Simulation summary

Within r²SCAN, Ti occupying Ni sites at a symmetric tilt boundary in CsCl-type NiAl (Σ = 5, boundary plane (210), tilt axis [001]) (segregant areal density 5.45 nm^-2) (remark: the solute changed the boundary's structure) is found to have a shortest Ti–Ni interatomic distance of 2.54 Å, a shortest Ti–Al interatomic distance of 2.71 Å, a shortest titanium-titanium distance of 2.86 Å, a Bader-analysis charge state of the titanium solute (negative = electrons gained) of 1.00 e and a normal expansion relative to the clean grain boundary of 0.60 Å.